Computed values

Compound & System & Functional & Remark & Result \\
\hline
clean (0001) facet of Ru & tris(acetylacetonato)ruthenium adsorbed on a full inhibitor layer of bis(dimethylamino)dimethylsilane (bound by SiMe2(NMe2)2 → SiC6H17N2* + ½ H2; 1.9 per nm²), less one molecule per cell,, surface cell area 1.57 nm² & r²SCAN+rVV10 & it binds more strongly between the inhibitors & shortest H–Ru distance between the molecule and the surface (H in the molecule, Ru in the surface) 2.66 Å; vertical position of the precursor's Ru atom relative to the topmost non-hydrogen atom of the unperturbed layer, positive above 1.8 Å; sum of the Bader net atomic charges over the adsorbed molecule -0.25 e \\
amorphous MoO3 with 4.1 OH per nm² (a model of molybdenum's native oxide), carrying the product of Ru(dmbd)(CO)3 → Ru(dmbd)(CO)2* + CO & H2 adsorbed, 1.46 nm² cell & r²SCAN+rVV10 & one patch of a glass that a learned potential made; the precursor's own reaction is doubtful & shortest H–Ru distance between the molecule and the surface (H in the molecule, Ru in the surface) 1.79 Å; maximum H-H bond elongation in the molecule upon adsorption 13 %; sum of the Bader net atomic charges over the adsorbed molecule 0.08 e \\
β-Si3N4(0001) with 6.0 OH and 6.0 NH per nm², carrying the product of O-H* + Ru(acac)2(CO)2 → O-Ru(acac)(CO)2* + Hacac & H2 adsorbed, surface cell area 1.50 nm² & r²SCAN+rVV10 & the precursor's own reaction is doubtful; the slab has a lower form & shortest H–Ru distance between the molecule and the surface (H in the molecule, Ru in the surface) 1.74 Å; maximum H-H bond elongation in the molecule upon adsorption 14 %; sum of the Bader net atomic charges over the adsorbed molecule 0.06 e \\
amorphous Ta2O5 with 4.7 OH per nm², carrying the product of O-H* + Ru(acac)3 → O-Ru(acac)2* + Hacac & H2 adsorbed, surface cell area 1.27 nm² & r²SCAN+rVV10 & one patch of a glass that a learned potential made; the slab has a lower form & shortest H–Ru distance between the molecule and the surface (H in the molecule, Ru in the surface) 1.76 Å; maximum H-H bond elongation in the molecule upon adsorption 12 %; sum of the Bader net atomic charges over the adsorbed molecule 0.02 e \\
amorphous Al2O3 with 7.2 OH per nm², carrying the product of O-H* + Ru(EtCp)(NC4H4) → O-Ru(EtCp)* + pyrrole & H2 adsorbed, 1.11 nm² cell & r²SCAN+rVV10 & one patch of a glass that a learned potential made; the precursor's own reaction is doubtful; the reference surface relaxed to a lower form; the slab has a lower form & shortest H–Ru distance between the molecule and the surface (H in the molecule, Ru in the surface) 1.71 Å; maximum H-H bond elongation in the molecule upon adsorption 18 %; sum of the Bader net atomic charges over the adsorbed molecule -0.04 e \\